Computed values

Ga2Ru4MgSc in No. 123 was studied in r2SCAN, where its Sc atomic magnetic moment μ(Sc) equals -0.04 Bohr magnetons and its Ru atomic magnetic moment μ(Ru) equals 0.45 Bohr magnetons. Within r2SCAN, CoCrV2 in No. 123 is found to have a V atomic magnetic moment μ(V) of 0.45 Bohr magnetons, a Cr atomic magnetic moment μ(Cr) of -0.97 Bohr magnetons and a Co atomic magnetic moment μ(Co) of 1.26 Bohr magnetons. Within r2SCAN+U, Fe2Mn6Ca7SrO24 in No. 38 is found to have a Fe atomic magnetic moment μ(Fe) of 3.43 Bohr magnetons. Gd2CaK7B15O30 in No. 155 was studied in r2SCAN, where its Gd atomic magnetic moment μ(Gd) equals 6.85 Bohr magnetons. GaInY4 in No. 11 was studied in r2SCAN, where its In atomic magnetic moment μ(In) equals -0.07 Bohr magnetons and its Ga atomic magnetic moment μ(Ga) equals -0.06 Bohr magnetons. Within r2SCAN, Rh2CoCr in No. 139 is found to have a Cr atomic magnetic moment μ(Cr) of -2.85 Bohr magnetons, a Co atomic magnetic moment μ(Co) of 2.18 Bohr magnetons and a Rh atomic magnetic moment μ(Rh) of 0.62 Bohr magnetons. Ba3Tc2O9 in R-3m was studied in r2SCAN, where its Tc atomic magnetic moment μ(Tc) equals 0.48 Bohr magnetons. Pd2Ti2Hf in No. 139 was studied in r2SCAN, where its Hf atomic magnetic moment μ(Hf) equals 0.19 Bohr magnetons.